First-principles data

Within HSE06 ΔSCF on r²SCAN+rVV10 geometries, an S atom (bonded to H and C, and to Al of the surface) of intact adsorbed EtSH on F-terminated amorphous Al2O3 (7.2 F nm⁻²) (adsorbate coverage of 0.90 per nm²) (remark: not checked against measurements; one small patch, and a learned potential made the glass; the surface is metastable, as it has a lower form; a bond of the surface opens) is found to have a S 2p3/2 core-electron binding energy shift (ΔCEBE) relative to S bonded to H and C in the free ethanethiol molecule of 1.39 eV.

An S atom (bonded to 2 O, and to Cu of the surface) of intact adsorbed SO2 on uncovered (111) face of copper (adsorbate coverage of 1.14 per nm²) was studied in RPBE ΔSCF on r²SCAN+rVV10 geometries (remark: not checked against measurements), where its ΔEB(S 2p3/2) relative to S bound to 2 O in SO2(g), with the adsorbate-free work function φ added to the Fermi-referenced EB equals -5.83 eV.

An S atom (bonded to 2 H, and to Ir of the surface) of intact adsorbed H2S on Ir(111)-(2×2) with 0.25 ML of O in fcc sites (adsorbate coverage of 0.98 per nm²) was studied in PBEsol ΔSCF on r²SCAN+rVV10 geometries (remark: not checked against measurements), where its ΔEB(S 2p3/2) relative to S bound to 2 H in H2S(g), with the adsorbate-free work function φ added to the Fermi-referenced EB equals -0.69 eV.

An S atom (in CH3O3S; bonded to 3 O and C) of the adsorbed product of the step OH* + MeSO3H → O3SMe* + H2O on (101) surface of α-cristobalite SiO2 with a single-silanol density of 4.9 nm⁻² (adsorbate coverage of 0.61 per nm²) was studied in PBEsol ΔSCF on r²SCAN+rVV10 geometries (remark: not checked against measurements; the product may have lower forms), where its chemical shift ΔEb of the S 2p3/2 core level relative to S with 3 O and one C as bonded neighbours in an isolated CH3SO3H molecule equals -0.09 eV.

Within HSE06 ΔSCF on r²SCAN+rVV10 geometries, an S atom (bonded to 2 Si of the surface) of adsorbed atomic S on Si(100)-(2×1), with one Cl on each dimer atom (coverage 0.85 per nm²) (remark: not checked against measurements; a bond of the surface opens) is found to have a S 2p3/2 core-level shift with respect to S bound to 2 H atoms in gaseous H2S of -2.71 eV.